Simulation summary

RPBE//rev-vdW-DF2 run on reaction acac* + HI* → Hacac* + I* on Ir(111), Hacac: acetylacetone (enol), acac: acetylacetonate (remark: not checked against measurements) finished: ΔE_rxn (species adsorbed separately) = -1.48 eV
rev-vdW-DF2 run on reaction Ru(cymene)* → Ru(cyclo[C(CH(CH2)(CH3))CHCHC(CH3)CHCH])* + H* on Ru(10-15), cymene: p-cymene (remark: this method puts whole depositions too far uphill) finished: ΔE_rxn (species adsorbed separately) = -0.36 eV
r2SCAN+rVV10//rev-vdW-DF2 run on the reaction CH3CHCH2* → CH3CHCH* + H* on Mo(111) (remark: not checked against measurements) finished: ΔE_rxn (species adsorbed separately) = -0.18 eV
rev-vdW-DF2//r2SCAN+rVV10 run on amorphous SiO2 with 4.1 OH per nm², reaction [C2H3O2]* + Mo(NMe2)4 → NMe2* + [C2H3O2]Mo(NMe2)3 (Mo(NMe2)4 = tetrakis(dimethylamido)molybdenum) at a full inhibitor layer of acetic acid (bound by AcOH + OH* → C2H3O2* + H2O; 3.4 per nm²), less one molecule per cell,, 1.45 nm² cell (remark: not checked against measurements; one patch of a glass that a learned potential made; the slab has a lower form) finished: E(adsorbed products) − E(separated reactants) = -0.70 eV, ΔE, separated reactants → separated products = -0.12 eV
r2SCAN+rVV10//rev-vdW-DF2 run on decomposition of surface-bound CH2OH to surface-bound CHOH and hydrogen adatom on Rh(211) (remark: not checked against measurements; the slab's lower magnetic state isn't used) finished: ΔE_rxn (species adsorbed separately) = -0.41 eV
optB88-vdW//r2SCAN+rVV10 run on bare Cu(111) surface, reaction [CH3S]* + Ru(tmm)(CO)3 → [CH3S]Ru(tmm)(CO)2* + CO (Ru(tmm)(CO)3 = tricarbonyl(trimethylenemethane)ruthenium) at a full inhibitor layer of methanethiol (bound by MeSH → CH3S* + ½ H2; 6.1 per nm²), less one molecule per cell,, surface cell area 1.48 nm² (remark: not checked against measurements; the separated products may be too high) finished: ΔE, separated reactants → separated products = 0.69 eV